Formula	System	Method	Remark	Result
isolated neutral Tc–In atom pair	spin treatment: unrestricted, state: lowest found	scalar-relativistic Hartree-Fock	unlike r2SCAN's	net number of unpaired electrons at 0.8 Å 2; net number of unpaired electrons at 0.9 Å 2; net number of unpaired electrons at 1 Å 2; net number of unpaired electrons at 1.1 Å 2; net number of unpaired electrons at 1.4 Å 2; net number of unpaired electrons at 1.5 Å 4
isolated neutral Au–Bi atom pair	spin treatment: unrestricted, state: lowest found	scalar-relativistic r2SCAN	-	net number of unpaired electrons at 1.8 Å 2; net number of unpaired electrons at 2 Å 2; net number of unpaired electrons at 2.2 Å 2; net number of unpaired electrons at 2.4 Å 2
isolated neutral Y–Ru atom pair	spin treatment: unrestricted, state: lowest found	scalar-relativistic r2SCAN	-	net number of unpaired electrons at 1.4 Å 1; net number of unpaired electrons at 1.5 Å 1; net number of unpaired electrons at 1.6 Å 1; net number of unpaired electrons at 1.8 Å 1; net number of unpaired electrons at 2 Å 1
isolated neutral N–Ti atom pair	spin treatment: unrestricted, state: lowest found	scalar-relativistic PBE0	unlike r2SCAN's	net number of unpaired electrons at 0.8 Å 1
an isolated pair of neutral Nb atoms	lowest electronic state found, spin-unrestricted	scalar-relativistic LDA	unlike r2SCAN's	net number of unpaired electrons at 2 Å 2
isolated neutral I–Lu atom pair	spin treatment: unrestricted, state: lowest found	scalar-relativistic Hartree-Fock	unlike r2SCAN's	net number of unpaired electrons at 0.4 Å 2; net number of unpaired electrons at 1.2 Å 2; net number of unpaired electrons at 1.3 Å 2
isolated neutral As–Sb atom pair	spin treatment: unrestricted, state: lowest found	scalar-relativistic r2SCAN	spin-contaminated, so the true ground state's may differ	net number of unpaired electrons at 0.5 Å 0.00
isolated neutral Li–Re atom pair	spin treatment: unrestricted, state: lowest found	scalar-relativistic r2SCAN	spin-contaminated, so the true ground state's may differ	net number of unpaired electrons at 0.3 Å 0.00; net number of unpaired electrons at 0.35 Å 0.00; net number of unpaired electrons at 0.4 Å 0.00; net number of unpaired electrons at 0.45 Å 0.00; net number of unpaired electrons at 0.7 Å 0.00; net number of unpaired electrons at 0.8 Å 0.00
isolated neutral Y–Rh atom pair	spin treatment: unrestricted, state: lowest found	scalar-relativistic LDA	unlike r2SCAN's	net number of unpaired electrons at 0.5 Å 0.00
isolated neutral Pt–Pb atom pair	spin treatment: unrestricted, state: lowest found	scalar-relativistic r2SCAN	-	net number of unpaired electrons at 0.45 Å 2; net number of unpaired electrons at 0.6 Å 2; net number of unpaired electrons at 0.7 Å 2; net number of unpaired electrons at 0.8 Å 2; net number of unpaired electrons at 0.9 Å 2; net number of unpaired electrons at 1 Å 2
isolated neutral K–Ga atom pair	spin treatment: unrestricted, state: lowest found	scalar-relativistic r2SCAN	-	net number of unpaired electrons at 1.1 Å 2; net number of unpaired electrons at 1.2 Å 2; net number of unpaired electrons at 1.3 Å 2; net number of unpaired electrons at 1.4 Å 2; net number of unpaired electrons at 1.5 Å 2; net number of unpaired electrons at 1.6 Å 2
an isolated pair of neutral Mo and Ba atoms	lowest electronic state found, spin-unrestricted	scalar-relativistic MP2	less sure, as one determinant describes the pair poorly; unlike r2SCAN's	net number of unpaired electrons at 2.2 Å 2
an isolated pair of neutral Kr and Zr atoms	lowest electronic state found, spin-unrestricted	scalar-relativistic Hartree-Fock	unlike r2SCAN's	net number of unpaired electrons at 0.6 Å 2; net number of unpaired electrons at 0.7 Å 2; net number of unpaired electrons at 0.8 Å 2; net number of unpaired electrons at 0.9 Å 2; net number of unpaired electrons at 1 Å 2; net number of unpaired electrons at 1.1 Å 6
an isolated pair of neutral Ru atoms	lowest electronic state found, spin-unrestricted	scalar-relativistic r2SCAN	-	net number of unpaired electrons at 1.4 Å 0.00; net number of unpaired electrons at 1.5 Å 0.00; net number of unpaired electrons at 1.6 Å 0.00; net number of unpaired electrons at 1.8 Å 0.00; net number of unpaired electrons at 2 Å 4
isolated neutral H–N atom pair	spin treatment: unrestricted, state: lowest found	scalar-relativistic r2SCAN	-	net number of unpaired electrons at 0.05 Å 2; net number of unpaired electrons at 0.07 Å 2; net number of unpaired electrons at 0.1 Å 2; net number of unpaired electrons at 0.125 Å 2; net number of unpaired electrons at 0.15 Å 2; net number of unpaired electrons at 0.2 Å 2
isolated neutral F–Hf atom pair	spin treatment: unrestricted, state: lowest found	scalar-relativistic r2SCAN	-	net number of unpaired electrons at 1.2 Å 1; net number of unpaired electrons at 1.3 Å 1; net number of unpaired electrons at 1.4 Å 1; net number of unpaired electrons at 1.5 Å 1; net number of unpaired electrons at 1.6 Å 1